hexagonal Y3AgAl3Ge2 (P-62m) / PET-OMat-S (machine-learned potential) / shear modulus (VRH average): 41.35 GPa / VRH-averaged elastic modulus E: 105.6 GPa / elastic stiffness c11: 114.9 GPa / elastic stiffness c12: 58.79 GPa / elastic stiffness c13: 56.16 GPa / elastic stiffness c33: 142.1 GPa
orthorhombic FeNi5 (Pmmm) / EAM (force field) / shear modulus (VRH average): 106.7 GPa / VRH-averaged elastic modulus E: 275.3 GPa / Poisson's ratio (Hill): 0.291 / longitudinal wave velocity of the polycrystalline aggregate: 6.308 km s⁻¹ / S-wave velocity of the polycrystalline material: 3.426 km s⁻¹ / θD^el: 517.4 K
Si2S (P21/m) / r2SCAN+rVV10 / shear modulus (VRH average): 30.03 GPa / VRH-averaged elastic modulus E: 72.33 GPa / Poisson's ratio (Hill): 0.204
monoclinic Ca3ScNBiSb (C2/c) / PET-OMat-S (machine-learned potential) / shear modulus (VRH average): 33.30 GPa / VRH-averaged elastic modulus E: 82.69 GPa / maximum phonon frequency at Γ (simulation cell): 468.2 cm-1 / enthalpy of mixing ΔH_mix from the Immm end members Ca3ScNSb2 and Ca3ScNBi2: 1.588 meV per atom / Poisson's ratio (Hill): 0.241 / longitudinal wave velocity of the polycrystalline aggregate: 4.496 km s⁻¹
Zr2V3Ir (P63/mmc) / PET-OMAD-S (machine-learned potential) / shear modulus (VRH average): 33.41 GPa / VRH-averaged elastic modulus E: 93.60 GPa / elastic stiffness c11: 188.9 GPa / elastic stiffness c12: 143.0 GPa / elastic stiffness c13: 129.5 GPa / elastic stiffness c33: 234.8 GPa
monoclinic ScTiAs2 (C2/m) / PET-MAD-S 1.6 (machine-learned potential) / shear modulus (VRH average): 61.47 GPa / VRH-averaged elastic modulus E: 151.2 GPa / maximum phonon frequency at Γ (simulation cell): 285.7 cm-1 / enthalpy of mixing ΔH_mix from the P63/mmc end members ScAs and TiAs: 41.23 meV per atom / Poisson's ratio (Hill): 0.230 / longitudinal wave velocity of the polycrystalline aggregate: 5.765 km s⁻¹
orthorhombic Au4InSn2 (Pbam) / MACE-MPA-0 (machine-learned potential) (remark: doubtful: it relaxed to a cell whose proportions differ from the given one's by over 8%) / shear modulus (VRH average): 5.86 GPa / VRH-averaged elastic modulus E: 16.93 GPa / Poisson's ratio (Hill): 0.443 / longitudinal wave velocity of the polycrystalline aggregate: 2.227 km s⁻¹ / S-wave velocity of the polycrystalline material: 0.712 km s⁻¹ / θD^el: 84.42 K
Nb3W2Mo2 (R-3m) / PET-OMAD-S (machine-learned potential) / shear modulus (VRH average): 72.94 GPa / VRH-averaged elastic modulus E: 197.1 GPa / elastic stiffness c11: 313.8 GPa / elastic stiffness c12: 170.4 GPa / elastic stiffness c13: 179.6 GPa / elastic stiffness c33: 301.9 GPa
rhombohedral ordered Cd0.75Zn0.25S0.25Te0.75 (R3m) / DFT (PBEsol) / shear modulus (VRH average): 16.62 GPa / VRH-averaged elastic modulus E: 44.54 GPa / elastic stiffness c11: 72.13 GPa / elastic stiffness c12: 33.78 GPa / elastic stiffness c13: 31.44 GPa
Co4Pd2Ni (R3m) / EAM (force field) / shear modulus (VRH average): 60.19 GPa / VRH-averaged elastic modulus E: 161.8 GPa / elastic stiffness c11: 270.7 GPa / elastic stiffness c12: 131.2 GPa / elastic stiffness c13: 115.9 GPa / elastic stiffness c33: 291.6 GPa
cubic Ca3PCl3 (Pm-3m) / HSE06 hybrid DFT / shear modulus (VRH average): 28.65 GPa / VRH-averaged elastic modulus E: 70.15 GPa / elastic stiffness c11: 97.37 GPa / elastic stiffness c12: 14.89 GPa / elastic stiffness c44: 22.38 GPa / Poisson's ratio (Hill): 0.224
tetragonal RuIrO4 (I41md) / MACE-MPA-0 (machine-learned potential) / shear modulus (VRH average): 82.02 GPa / VRH-averaged elastic modulus E: 221.7 GPa / maximum phonon frequency at Γ (simulation cell): 625.1 cm-1 / enthalpy of mixing ΔH_mix from the P42/mnm end members RuO2 and IrO2: -6.221 meV per atom / Poisson's ratio (Hill): 0.351 / longitudinal wave velocity of the polycrystalline aggregate: 6.315 km s⁻¹